r2SCAN run on BaYCuSi3 (Fmmm) finished: ω_p = 2.89 eV, √⟨v_F²⟩ = 3.88 ×10⁵ m/s, product of electrical resistivity ρ and carrier mean free path λ = 25.0 ×10⁻¹⁶ Ω m², ħω_p,min = 2.16 eV, highest plasma frequency ω_p in any direction = 3.54 eV, figure of merit ρλ along the optimal transport axis = 17.0 ×10⁻¹⁶ Ω m²
r2SCAN run on Hf2Rh5GaB2 (P4/mbm) finished: ω_p = 3.96 eV, √⟨v_F²⟩ = 4.47 ×10⁵ m/s, product of electrical resistivity ρ and carrier mean free path λ = 15.8 ×10⁻¹⁶ Ω m², ħω_p,min = 1.99 eV, highest plasma frequency ω_p in any direction = 6.26 eV, figure of merit ρλ along the optimal transport axis = 6.87 ×10⁻¹⁶ Ω m²
r2SCAN run on Ni2Pt8Ge (C2/m) finished: ω_p = 3.36 eV, √⟨v_F²⟩ = 2.95 ×10⁵ m/s, product of electrical resistivity ρ and carrier mean free path λ = 15.2 ×10⁻¹⁶ Ω m², ħω_p,min = 3.25 eV, highest plasma frequency ω_p in any direction = 3.54 eV, figure of merit ρλ along the optimal transport axis = 14.2 ×10⁻¹⁶ Ω m²
r2SCAN run on V2Mn3Ga3 (Immm) finished: ω_p = 2.61 eV, √⟨v_F²⟩ = 3.51 ×10⁵ m/s, product of electrical resistivity ρ and carrier mean free path λ = 27.3 ×10⁻¹⁶ Ω m², ħω_p,min = 1.00 eV, highest plasma frequency ω_p in any direction = 3.27 eV, figure of merit ρλ along the optimal transport axis = 18.2 ×10⁻¹⁶ Ω m²
r2SCAN run on Ti3Ni2In3 (P-62m) finished: ω_p = 3.01 eV, √⟨v_F²⟩ = 2.95 ×10⁵ m/s, product of electrical resistivity ρ and carrier mean free path λ = 18.0 ×10⁻¹⁶ Ω m², ħω_p,min = 1.95 eV, highest plasma frequency ω_p in any direction = 4.44 eV, figure of merit ρλ along the optimal transport axis = 9.01 ×10⁻¹⁶ Ω m²
r2SCAN run on Ba2Al2Si3 (C2/m) finished: ω_p = 1.77 eV, √⟨v_F²⟩ = 2.83 ×10⁵ m/s, product of electrical resistivity ρ and carrier mean free path λ = 48.6 ×10⁻¹⁶ Ω m², ħω_p,min = 1.06 eV, highest plasma frequency ω_p in any direction = 2.07 eV, figure of merit ρλ along the optimal transport axis = 37.0 ×10⁻¹⁶ Ω m²
r2SCAN run on ordered W0.375Mo0.625 (Cmmm) finished: ω_p = 7.41 eV, √⟨v_F²⟩ = 8.05 ×10⁵ m/s, product of electrical resistivity ρ and carrier mean free path λ = 7.52 ×10⁻¹⁶ Ω m², ħω_p,min = 7.32 eV, highest plasma frequency ω_p in any direction = 7.52 eV, figure of merit ρλ along the optimal transport axis = 7.29 ×10⁻¹⁶ Ω m²
r2SCAN run on Y2Ga (Pnma) finished: ω_p = 2.00 eV, √⟨v_F²⟩ = 2.45 ×10⁵ m/s, product of electrical resistivity ρ and carrier mean free path λ = 33.0 ×10⁻¹⁶ Ω m², ħω_p,min = 1.76 eV, highest plasma frequency ω_p in any direction = 2.27 eV, figure of merit ρλ along the optimal transport axis = 24.8 ×10⁻¹⁶ Ω m²
r2SCAN run on TiIrAl (P63/mmc) finished: ω_p = 5.02 eV, √⟨v_F²⟩ = 5.58 ×10⁵ m/s, product of electrical resistivity ρ and carrier mean free path λ = 11.7 ×10⁻¹⁶ Ω m², ħω_p,min = 4.79 eV, highest plasma frequency ω_p in any direction = 5.45 eV, figure of merit ρλ along the optimal transport axis = 9.71 ×10⁻¹⁶ Ω m²
r2SCAN run on RhPtAs (F-43m) finished: ω_p = 4.33 eV, √⟨v_F²⟩ = 3.63 ×10⁵ m/s, product of electrical resistivity ρ and carrier mean free path λ = 13.8 ×10⁻¹⁶ Ω m²
r2SCAN run on Zn2Al2Sn (I4/mmm) finished: ω_p = 8.71 eV, √⟨v_F²⟩ = 12.1 ×10⁵ m/s, product of electrical resistivity ρ and carrier mean free path λ = 8.30 ×10⁻¹⁶ Ω m², ħω_p,min = 7.59 eV, highest plasma frequency ω_p in any direction = 9.22 eV, figure of merit ρλ along the optimal transport axis = 7.66 ×10⁻¹⁶ Ω m²
r2SCAN run on Sc2MnIr5B2 (P4/mbm) finished: ω_p = 2.06 eV, √⟨v_F²⟩ = 2.78 ×10⁵ m/s, product of electrical resistivity ρ and carrier mean free path λ = 35.1 ×10⁻¹⁶ Ω m², ħω_p,min = 1.63 eV, highest plasma frequency ω_p in any direction = 2.73 eV, figure of merit ρλ along the optimal transport axis = 19.2 ×10⁻¹⁶ Ω m²
r2SCAN run on PdPt9Cu2 (P4/mmm) finished: ω_p = 5.53 eV, √⟨v_F²⟩ = 4.34 ×10⁵ m/s, product of electrical resistivity ρ and carrier mean free path λ = 7.86 ×10⁻¹⁶ Ω m², ħω_p,min = 5.09 eV, highest plasma frequency ω_p in any direction = 5.74 eV, figure of merit ρλ along the optimal transport axis = 7.42 ×10⁻¹⁶ Ω m²
r2SCAN run on Ca2C2At (C2/c) finished: ω_p = 2.18 eV, √⟨v_F²⟩ = 2.78 ×10⁵ m/s, product of electrical resistivity ρ and carrier mean free path λ = 31.1 ×10⁻¹⁶ Ω m², ħω_p,min = 1.52 eV, highest plasma frequency ω_p in any direction = 2.50 eV, figure of merit ρλ along the optimal transport axis = 25.3 ×10⁻¹⁶ Ω m²
r2SCAN run on MgRu2P2 (I4/mmm) finished: ω_p = 4.17 eV, √⟨v_F²⟩ = 5.03 ×10⁵ m/s, product of electrical resistivity ρ and carrier mean free path λ = 16.2 ×10⁻¹⁶ Ω m², ħω_p,min = 4.08 eV, highest plasma frequency ω_p in any direction = 4.35 eV, figure of merit ρλ along the optimal transport axis = 15.2 ×10⁻¹⁶ Ω m²
r2SCAN run on La2MgZn16 (R3m) finished: ω_p = 3.84 eV, √⟨v_F²⟩ = 6.52 ×10⁵ m/s, product of electrical resistivity ρ and carrier mean free path λ = 22.7 ×10⁻¹⁶ Ω m², ħω_p,min = 3.77 eV, highest plasma frequency ω_p in any direction = 3.98 eV, figure of merit ρλ along the optimal transport axis = 22.3 ×10⁻¹⁶ Ω m²
r2SCAN run on V5Mo6Mn (Immm) finished: ω_p = 6.25 eV, √⟨v_F²⟩ = 6.18 ×10⁵ m/s, product of electrical resistivity ρ and carrier mean free path λ = 8.36 ×10⁻¹⁶ Ω m², ħω_p,min = 5.85 eV, highest plasma frequency ω_p in any direction = 6.62 eV, figure of merit ρλ along the optimal transport axis = 7.63 ×10⁻¹⁶ Ω m²
r2SCAN run on LaAgZn3 (P63/mmc) finished: ω_p = 3.99 eV, √⟨v_F²⟩ = 4.66 ×10⁵ m/s, product of electrical resistivity ρ and carrier mean free path λ = 15.4 ×10⁻¹⁶ Ω m², ħω_p,min = 3.62 eV, highest plasma frequency ω_p in any direction = 4.63 eV, figure of merit ρλ along the optimal transport axis = 11.1 ×10⁻¹⁶ Ω m²
r2SCAN run on Ca2Cu4AlSi3 (P-4m2) finished: ω_p = 5.77 eV, √⟨v_F²⟩ = 7.71 ×10⁵ m/s, product of electrical resistivity ρ and carrier mean free path λ = 11.7 ×10⁻¹⁶ Ω m², ħω_p,min = 5.64 eV, highest plasma frequency ω_p in any direction = 5.83 eV, figure of merit ρλ along the optimal transport axis = 10.9 ×10⁻¹⁶ Ω m²
r2SCAN run on Cu4AuZn8 (I4/mmm) finished: ω_p = 5.61 eV, √⟨v_F²⟩ = 9.53 ×10⁵ m/s, product of electrical resistivity ρ and carrier mean free path λ = 15.7 ×10⁻¹⁶ Ω m², ħω_p,min = 5.34 eV, highest plasma frequency ω_p in any direction = 5.74 eV, figure of merit ρλ along the optimal transport axis = 15.4 ×10⁻¹⁶ Ω m²
r2SCAN run on Ti3Mn (Immm) finished: ω_p = 3.87 eV, √⟨v_F²⟩ = 3.66 ×10⁵ m/s, product of electrical resistivity ρ and carrier mean free path λ = 12.9 ×10⁻¹⁶ Ω m², ħω_p,min = 3.44 eV, highest plasma frequency ω_p in any direction = 4.38 eV, figure of merit ρλ along the optimal transport axis = 9.90 ×10⁻¹⁶ Ω m²
r2SCAN run on Y2Pd5Au5 (C2/m) finished: ω_p = 4.00 eV, √⟨v_F²⟩ = 6.32 ×10⁵ m/s, product of electrical resistivity ρ and carrier mean free path λ = 20.7 ×10⁻¹⁶ Ω m², ħω_p,min = 2.92 eV, highest plasma frequency ω_p in any direction = 4.85 eV, figure of merit ρλ along the optimal transport axis = 14.8 ×10⁻¹⁶ Ω m²
r2SCAN run on Nb3Rh (Pm-3n) finished: ω_p = 3.78 eV, √⟨v_F²⟩ = 4.14 ×10⁵ m/s, product of electrical resistivity ρ and carrier mean free path λ = 15.0 ×10⁻¹⁶ Ω m²
r2SCAN run on Sr4ZnIr3O12 (P-1) finished: ω_p = 0.88 eV, √⟨v_F²⟩ = 1.63 ×10⁵ m/s, product of electrical resistivity ρ and carrier mean free path λ = 113 ×10⁻¹⁶ Ω m², ħω_p,min = 0.66 eV, highest plasma frequency ω_p in any direction = 1.17 eV, figure of merit ρλ along the optimal transport axis = 76.3 ×10⁻¹⁶ Ω m²
r2SCAN run on YCuGe (P63/mmc) finished: ω_p = 2.65 eV, √⟨v_F²⟩ = 3.87 ×10⁵ m/s, product of electrical resistivity ρ and carrier mean free path λ = 34.6 ×10⁻¹⁶ Ω m², ħω_p,min = 1.76 eV, highest plasma frequency ω_p in any direction = 3.00 eV, figure of merit ρλ along the optimal transport axis = 28.1 ×10⁻¹⁶ Ω m²
r2SCAN run on Eu3Ga4Ge6 (C2/m) finished: ω_p = 1.37 eV, √⟨v_F²⟩ = 2.79 ×10⁵ m/s, product of electrical resistivity ρ and carrier mean free path λ = 84.5 ×10⁻¹⁶ Ω m², ħω_p,min = 0.71 eV, highest plasma frequency ω_p in any direction = 1.91 eV, figure of merit ρλ along the optimal transport axis = 46.2 ×10⁻¹⁶ Ω m²
r2SCAN run on Y2HfPt3Si4 (P-4m2) finished: ω_p = 3.34 eV, √⟨v_F²⟩ = 4.79 ×10⁵ m/s, product of electrical resistivity ρ and carrier mean free path λ = 24.1 ×10⁻¹⁶ Ω m², ħω_p,min = 1.40 eV, highest plasma frequency ω_p in any direction = 3.97 eV, figure of merit ρλ along the optimal transport axis = 17.7 ×10⁻¹⁶ Ω m²
r2SCAN run on TiNbMo2 (Fm-3m) finished: ω_p = 7.70 eV, √⟨v_F²⟩ = 5.67 ×10⁵ m/s, product of electrical resistivity ρ and carrier mean free path λ = 5.22 ×10⁻¹⁶ Ω m²
r2SCAN run on YPd2Ge2 (I4/mmm) finished: ω_p = 5.46 eV, √⟨v_F²⟩ = 6.76 ×10⁵ m/s, product of electrical resistivity ρ and carrier mean free path λ = 11.6 ×10⁻¹⁶ Ω m², ħω_p,min = 4.63 eV, highest plasma frequency ω_p in any direction = 6.82 eV, figure of merit ρλ along the optimal transport axis = 7.85 ×10⁻¹⁶ Ω m²
r2SCAN run on CaBeOsO5 (C2/c) finished: ω_p = 1.12 eV, √⟨v_F²⟩ = 1.56 ×10⁵ m/s, product of electrical resistivity ρ and carrier mean free path λ = 65.7 ×10⁻¹⁶ Ω m², ħω_p,min = 0.47 eV, highest plasma frequency ω_p in any direction = 1.38 eV, figure of merit ρλ along the optimal transport axis = 44.4 ×10⁻¹⁶ Ω m²
r2SCAN run on NiPt3 (Imm2) finished: ω_p = 6.03 eV, √⟨v_F²⟩ = 4.69 ×10⁵ m/s, product of electrical resistivity ρ and carrier mean free path λ = 7.38 ×10⁻¹⁶ Ω m², ħω_p,min = 5.04 eV, highest plasma frequency ω_p in any direction = 7.10 eV, figure of merit ρλ along the optimal transport axis = 5.37 ×10⁻¹⁶ Ω m²
r2SCAN+rVV10 run on LaPu2I6 (C2/m) finished: ω_p = 1.03 eV, √⟨v_F²⟩ = 1.54 ×10⁵ m/s, product of electrical resistivity ρ and carrier mean free path λ = 103 ×10⁻¹⁶ Ω m², ħω_p,min = 0.18 eV, highest plasma frequency ω_p in any direction = 1.70 eV, figure of merit ρλ along the optimal transport axis = 42.6 ×10⁻¹⁶ Ω m²